Formula; Symmetry; System; Functional; Remark; Result
KH2N; P21/m; -; r2SCAN+D4; -; "lowest Γ-point phonon frequency excluding acoustic modes (imaginary reported as negative) 79.27 1/cm; mean high-frequency relative permittivity 2.556; orientationally averaged refractive index in the long-wavelength limit 1.599"
Si-III; -; +3% [001] uniaxial strain; DFT-PBEsol; doubtful: differences from other cells or methods may come from unequal k-meshes, smearings or other settings; lowest Γ-point phonon frequency excluding acoustic modes (imaginary reported as negative) 150.4 1/cm
hexagonal InNi3; -; -0.8% [1-100] uniaxial strain; PET-OMat-S (machine-learned potential); -; lowest Γ-point phonon frequency excluding acoustic modes (imaginary reported as negative) 80.34 1/cm
BiInO4; P2/c; +3% equibiaxial strain in (001); DFT (r2SCAN); -; lowest Γ-point phonon frequency excluding acoustic modes (imaginary reported as negative) 104.8 1/cm